Computed values

r2SCAN+U gives F12 Na2 Ni2 Rb3 (space group R3m, no. 160) an atomic volume of 15.1 A^3/atom.
DFT-r2SCAN gives In2 Li3 Rh3 (space group Pn-3m, no. 224) a calculated band gap of 0.00 eV.
DFT-PBE gives Cs2CaH4 (space group I4/mmm) a net spin moment of 0.00 Bohr magnetons per atom.
DFT-HSE06 predicts that Ba2 Ir1 Se6 Ta1 (space group P-3m1, no. 164) has a calculated smallest direct band-gap energy E_g,dir of 1.11 eV.
r2SCAN+U gives Bi2 Cs1 Fe2 O7 (space group P312, no. 149) an E_f of -1.44 eV/atom.
DFT-r2SCAN predicts that Nb1 Os1 Ta1 (space group Cmmm, no. 65) has an E_f of -0.28 eV/atom.
r2SCAN, of the electrons alone predicts that Hg1 S1 (space group Pnma, no. 62) has an optical refractive index of 2.654 and an optical anisotropy Δn of 0.551. As measured, Hg1 S1 (cinnabar) has a refractive index of 2.905 (at 589 nm, birefringent crystal). As measured, Hg1 S1 (cinnabar, P3121) has a size of the birefringence of 0.351 (single crystal, at 589 nm).
DFT-PBE gives Bi1 Pd1 (space group P6/mmm, no. 191) a net spin moment of 0.00 Bohr magnetons per atom.
DFT-r2SCAN gives Li2 N2 U1 (space group P-3m1, no. 164) an E_f of -1.10 eV/atom.
r2SCAN+rVV10 gives As1 Y1 Yb1 (space group I4/mmm, no. 139) an E_f of -1.14 eV/atom.
DFT-r2SCAN gives double perovskite LiBa2IO6 a calculated band gap of 3.15 eV.
G0W0@r2SCAN (with r2SCAN's spin-orbit coupling added) predicts that Ba1 Be1 O6 Si2 (space group P1, no. 1) has a calculated spin-orbit-corrected G0W0 minimum direct gap of 8.92 eV and a calculated E_g,dir − E_g (G0W0+SOC) of 0.23 eV.
DFT-r2SCAN gives Zr3S4 (space group Cmmm) a bulk modulus B_0 of 103 GPa.
r2SCAN+U+rVV10 gives MnSbF8 (space group Pbam) an E_f of -2.52 eV/atom.
DFT-r2SCAN predicts that Lu2 O5 Sr1 Zn1 (space group Cmcm, no. 63) has a mass density of 8.02 g cm⁻³, a signed distance to the hull of all other phases (positive above) of 63 meV atom⁻¹ and a cohesive energy of 6.03 eV/atom.
r2SCAN+D4 predicts that Br2 N2 S3 (space group P2_1, no. 4) has a calculated band gap of 1.22 eV.
DFT-HSE06 predicts that BiCuOTe (space group P4/nmm) has a net spin moment of 0.00 Bohr magnetons per atom.
DFT-r2SCAN gives Cs1 Fe1 Ta1 Te4 (space group I-4, no. 82) a net spin moment of 0.00 Bohr magnetons per atom.
DFT-r2SCAN predicts that Al1 Fe3 O6 (space group Pna2_1, no. 33) has a net spin moment of 0.00 Bohr magnetons per atom.
DFT-r2SCAN predicts that O2 Rb1 Sc1 (space group P6_3/mmc, no. 194) has a mass density of 4.61 g cm⁻³, a signed distance to the hull of all other phases (positive above) of -27 meV atom⁻¹ and a cohesive energy of 5.55 eV/atom.
DFT-r2SCAN gives ThMnCoP2 (space group I4/mmm) a mass density of 8.47 g cm⁻³, a signed distance to the hull of all other phases (positive above) of 121 meV atom⁻¹, a cohesive energy of 5.09 eV/atom and a total DOS at the Fermi energy of 0.25 per eV per atom.
DFT-r2SCAN gives LiCo3N (space group Pm-3m) a largest local moment of 1.66 Bohr magnetons, a volume magnetization μ_0M of 1.12 T, a Fermi-level spin polarization magnitude of 57 % and an energy gain of the FM state over the most stable alternative spin configuration of 87 meV per magnetic atom.
DFT-r2SCAN gives Sc4ZnGa (space group P-6m2) an E_f of -0.40 eV/atom.
r2SCAN+D4 gives Ge1 I2 Y2 (space group P-3m1, no. 164) an atomic volume of 33.1 A^3/atom.
DFT-r2SCAN predicts that Al2 Ca1 O4 (space group I-4, no. 82) has an E_f of -3.25 eV/atom. Measurements on Al2 Ca1 O4 (orthorhombic) find a formation enthalpy of -2326 kJ/mol, or -3.444 eV/atom.
r2SCAN+rVV10 predicts that Cu1 In1 Se4 Sn1 (space group I-4, no. 82) has a mass density of 5.52 g cm⁻³, a signed distance to the hull of all other phases (positive above) of 14 meV atom⁻¹ and a cohesive energy of 3.49 eV/atom. Experiment gives Cu1 In1 Se4 Sn1 (tetragonal) a density of 5.7 g/cm³ (experimental).
DFT-r2SCAN predicts that IrAlSi (space group P21/m) has a net spin moment of 0.00 Bohr magnetons per atom.
DFT-PBE gives YBeBN (space group P4/nmm) an elastic shear modulus of 130 GPa and a Young's modulus of 305 GPa.
DFT-PBE gives O3-type NaCrS2 a calculated band gap of 1.31 eV.
DFT-r2SCAN gives CdFe2Se4 (space group I-4) a net spin moment of 0.00 Bohr magnetons per atom.
DFT-r2SCAN gives Ir1 Li4 O5 (space group I4/m, no. 87) an atomic volume of 8.6 A^3/atom.
DFT-r2SCAN gives Ag3 Ca1 Fe4 O12 (space group Im-3, no. 204) an E_f of -1.25 eV/atom.